Simulation summary

## C in Fd-3m, +1.6% uniaxial strain along [001]
RPBE results
lowest zone-centre optic mode frequency (negative when imaginary): 1254 cm⁻¹

## alpha-titanium, -3.6% biaxial strain in the (0001) plane
spline MEAM (force field) results
lowest zone-centre optic mode frequency (negative when imaginary): 118.8 cm⁻¹

## CdHgSe2 in P3m1
PBEsol results
lowest zone-centre optic mode frequency (negative when imaginary): 24.71 cm⁻¹

## HfTi2C3 in P-3m1
PET-OMat-S (machine-learned potential) results
lowest zone-centre optic mode frequency (negative when imaginary): 155.2 cm⁻¹